| compound | case | functional | remark | electron-impact ionization rate coefficient (Maxwellian electrons, kT = 2 eV) [m³/s] | electron-impact ionization rate coefficient (Maxwellian electrons, kT = 3 eV) [m³/s] | electron-impact ionization rate coefficient (Maxwellian electrons, kT = 5 eV) [m³/s] | electron-impact ionization rate coefficient (Maxwellian electrons, kT = 10 eV) [m³/s] |
|---|---|---|---|---|---|---|---|
| gaseous ReO(NH2) | name: amidooxorhenium | binary-encounter-Bethe (BEB) theory on G0W0 levels//ωB97X-D3(BJ) | not checked against measurements | 7e-16 | 4e-15 | 2e-14 | 8.5e-14 |
| gaseous B(SiH3)Cl2 | name: dichloro(silyl)borane | binary-encounter-Bethe (BEB) theory on G0W0 levels//ωB97X-D3(BJ) | not checked against measurements | 2.3e-16 | 2.3e-15 | 1.7e-14 | 9.3e-14 |
| gaseous Ga(NH2) | name: amidogallium | binary-encounter-Bethe (BEB) theory on G0W0 levels//ωB97X-D3(BJ) | not checked against measurements | 3.9e-16 | 2.4e-15 | 1.2e-14 | 5.3e-14 |
| gaseous RhCl(CO) | name: carbonylchlororhodium | binary-encounter-Bethe (BEB) theory on G0W0 levels//ωB97X-D3(BJ) | not checked against measurements; a ground state's spin is unsure | 3.9e-16 | 3.1e-15 | 1.9e-14 | 9e-14 |
| gaseous TiCl3 | name: titanium trichloride | binary-encounter-Bethe (BEB) theory on G0W0 levels//ωB97X-D3(BJ) | not checked against measurements | 2.3e-16 | 2.3e-15 | 1.7e-14 | 9.5e-14 |
| gaseous SiH2(SMe2) | name: (dimethyl sulfide)dihydridosilicon | binary-encounter-Bethe (BEB) theory on G0W0 levels//ωB97X-D3(BJ) | not checked against measurements | 1.1e-15 | 6.3e-15 | 3.1e-14 | 1.3e-13 |
| gaseous CuCp(OH2) | name: aqua(cyclopentadienyl)copper | binary-encounter-Bethe (BEB) theory on G0W0 levels//ωB97X-D3(BJ) | not checked against measurements | 1.2e-15 | 6.5e-15 | 3.2e-14 | 1.4e-13 |
| gaseous Ti(OtBu) | name: (tert-butoxo)titanium | binary-encounter-Bethe (BEB) theory on G0W0 levels//ωB97X-D3(BJ) | not checked against measurements; a ground state's spin is unsure | 2.3e-15 | 9.6e-15 | 3.9e-14 | 1.5e-13 |